DFT results

r2SCAN predicts that CoLaSb2 (space group P4/nmm) has a density of 7.42 g/cm³.